Simulation summary

Formula  Space group  Case  Method  Remark  Result
(110)-oriented MnSn₄Te₅ surface  I4  thickness t = 13.8 Å  GGA-PBEsol  not the ground state  ionization potential 4.1 eV
Nb3Mo13  Pm-3m  -  HSE06  -  density of states within about 0.4 eV of the Fermi level 0.387 states/eV per atom
Ta2W2S7Se  Cm  sheet, 2 layers  r2SCAN+D3(BJ)  doubtful  electron affinity 5.8 eV
cubic Laves phase GdNi₂  -  neutral point defect V_Gd, supercell size: 24 atoms  GGA-PBEsol  -  mean outward shift of the defect site's first shell of neighbours -0.067 Å; largest shift of a host atom 0.570 Å
(100)-oriented Ti₂Nb₃Ru₅ surface  C2/m  thickness t = 6.5 Å  GGA-PBEsol  -  surface energy 2.7 J/m²
BiSbSe₄  P1̄  -  PET-MAD-S 1.6+D3(BJ) (machine-learned potential)  -  formation energy -0.3 eV per atom
Ti₆Ga₂P  P6̄2m  -  r2SCAN+rVV10  -  density of states within about 0.4 eV of the Fermi level 0.856 states/eV per atom
Sr₂BiF₂  I4/mmm  neutral point defect V_Bi, supercell size: 25 atoms  r2SCAN+D4+SOC  -  density of states within about 0.4 eV of the Fermi level 0.198 states/eV per atom
Li₂CoSnS₄  Pc  -  r2SCAN+rVV10  -  largest spin moment on one atom 2.409 μB
HfTaFe4  F-43m  neutral Hf vacancy, 24-atom cell  mBEEF  -  density of states within about 0.4 eV of the Fermi level 0.669 states/eV per atom; spin polarisation near the Fermi level -12.33 %; largest spin moment on one atom 2.461 μB
CoPtNi3Al3  P4mm  (110) surface, 10.0 Å film  HSE06  -  density of states within about 0.2 eV of the Fermi level 0.334 states/eV per atom
permingeatite (Cu₃SbSe₄)  -  point defect Nb_Sb, 1 out of 4  vdW-DF3-opt1  -  density of states within about 0.4 eV of the Fermi level 0.373 states/eV per atom
Ti3AuC  Pm-3m  -  r2SCAN+SOC  -  density of states within about 0.4 eV of the Fermi level 0.587 states/eV per atom
WRu₂Ga  P4/mmm  -  GGA-PBEsol  -  density of states within about 0.4 eV of the Fermi level 0.602 states/eV per atom
(112̄0)-oriented CaMg₅As₄ surface  P3̄m1  thickness t = 8.6 Å  HSE06  -  calculated band gap 1.5 eV
Ag₈SbAsP  C2  -  GGA-PBEsol  -  formation energy 0.1 eV per atom
CaPdNi₃B  P6/mmm  -  GGA-PBEsol  -  density of states within about 0.4 eV of the Fermi level 0.574 states/eV per atom
CuGaSiO₄  I2₁2₁2₁  neutral point defect Fᵢ, supercell size: 28 atoms  MS-PBEl  -  net spin moment of the cell 1 μB; largest spin moment on one atom 0.365 μB
kyanite (Al2SiO5)  P-1  Au substituting for Al (site 4 of 4), 1 in 8  PBEsol+SOC  doubtful: the moment doesn't fit the electron count, so bands are partly filled on this k-mesh  net spin moment of the cell 1.457 μB; largest spin moment on one atom 0.674 μB; largest orbital moment on one atom, in size 0.166 μB
Zr₃Ti₃FeSe₂  P31m  -  GGA-PBEsol  -  formation energy -0.7 eV per atom
Ti5NiGa4  P4/mmm  (110) surface, 7.8 Å film  optB88-vdW  doubtful: it includes the strain energy of another functional's geometry  surface energy 1.7 J/m²
Mg2Cd2Hg4TeSe7  I4mm  -  mBEEF  doubtful: it includes the strain energy of another functional's geometry  energy of mixing from MgCdHg2Te4 and MgCdHg2Se4 in the P4mm structure 38.43 meV/atom
ordered Ga₀.₅Al₀.₅Bi  R3m  point defect Sb_Bi (next to 3 Al and 1 Ga), 1 out of 14  GGA-PBEsol  -  substitution energy -0.4 eV
fcc Co  -  point defect Re_Co, 1 out of 27  GGA-PBEsol  -  density of states within about 0.4 eV of the Fermi level 1.235 states/eV per atom; spin polarisation near the Fermi level -48.52 %; net spin moment of the cell 38.16 μB; largest spin moment on one atom 1.690 μB